Calculated properties

Crystal  System  Theory  Remark  Result
amorphous indium gallium zinc oxide (In:Ga:Zn = 1:3:6 in atomic ratio) with interstitial fluorine  Fermi level at the conduction band minimum, against ½F2  DFT (r2SCAN)  a learned potential made the glass; not checked against measurements  standard deviation of the formation energy over sites, charge state -1 0.30 eV
the reaction TiCpCl3(g) + 7/6 Si3H8(g) → TiSi2(s) + CpH(g) + 3/2 SiCl2(g) + 25/6 H2(g)  -  CCSD(T) with measured sublimation enthalpies and rev-vdW-DF2's formation energy of the solid  -  ΔHr at 298 K 1.99 eV
Ni in place of one Si atom in the top plane of the Si-terminated tetragonal MoSi2(112) surface  Ni relaxes off the site  rev-vdW-DF2  this method missed its lab check on pure metals  ΔE_subst with ferromagnetic Ni(s) as source and Si(s) as sink 0.77 eV; energy of segregation from the corresponding site 4.4 Å deep to this site (negative if favorable) -0.94 eV
Al₂SiO₅ (amorphous)  -  r²SCAN+rVV10  a learned potential made the glass  density (ρ) 2.85 g/cm^3